How well do first-principles methods describe CaAl4 (I4/mmm)?

### Lattice constant a
| source | value | notes |
|---|---|---|
| r²SCAN | 4.331 Å | calculated |
| lab | 4.36 Å | BaAl4 type |
| lab | 4.358 Å | BaAl4 type |
| lab | 4.353 Å | D1_3 |

### Lattice constant c
| source | value | notes |
|---|---|---|
| r²SCAN | 11.2 Å | calculated |
| lab | 11.07 Å | D1_3 |
| lab | 11.092 Å | BaAl4 type |